Simulation summary

| Formula | Theory | Electrons per atom (filled shells, Nb 4d) | Band centre from the Fermi level (filled shells, Nb 4d) [eV] | Electrons per atom (filled shells, O 2p) | Band centre from the Fermi level (filled shells, O 2p) [eV] |
|---|---|---|---|---|---|
| orthorhombic SrNbO3 | r2SCAN meta-GGA | 3.0 | -5.52 | 5.0 | -6.12 |